Calculated properties

Zr3P(011) surface (space group Cmcm, orthorhombic) by r²SCAN -> surface formation energy 1.9 J/m2
Hf2Ta4N3(111) surface (space group P42/mnm, tetragonal) by r²SCAN -> surface formation energy 2.6 J/m2
YCuIn (space group P-62m), (10-11) surface by r²SCAN -> surface formation energy 1.3 J/m2
Ti3P (space group P42/n), (100) surface by r²SCAN -> surface formation energy 2.1 J/m2